First-principles data

Compound	Space group	Case	Functional	Remark	Result
ε1-Cu3Ge	Pmmn	(001) surface	RPBE	on (001), nearest to Ge	DFT-RPBE O2 dissociation barrier starting from the gas-phase molecule 0.07 eV
Pd4Au3In(1 1 4) surface	I4/mmm, no. 139	-	RPBE	on (114), next to In and Pd	DFT-RPBE O2 dissociation barrier starting from the gas-phase molecule 0.83 eV; transition-state energy E_TS for dissociative adsorption of O2 with the RPBE functional 0.83 eV
Sr3Ag4Ge4(1 1 4) surface	Immm, no. 71	-	RPBE	on (114), with the saddle 2.30 eV below the gas	DFT-RPBE O2 dissociation barrier starting from the gas-phase molecule 0.00 eV
CaPtGe(1 0 1) surface	Pnma, no. 62	-	RPBE	on (101), with the saddle 2.63 eV below the gas	DFT-RPBE O2 dissociation barrier starting from the gas-phase molecule 0.00 eV